First-principles data

Within GGA-PBEsol, Hf3Al2B4 [#155] (remark: doubtful: the cell and its end members may not have kept one structure) is found to have an E_mix (ref. HfB2 and HfAl2, both P6/mmm) of 293.1 meV/atom.